DFT results

ωB97X-D3(BJ) gives gaseous SiH2(CO)⁻ (doublet, anion of: carbonyldihydridosilicon) a minimum center–ligand bond length r(Si–H) of 1.522 Å, a longest Si–H distance from the central atom to a ligand of 1.534 Å, a distance between Si and C of 1.944 Å, a smallest C–Si–H bond angle of 96 degrees, a largest C–Si–H bond angle of 98 degrees and a bond angle ∠(H–Si–H) of 97 degrees.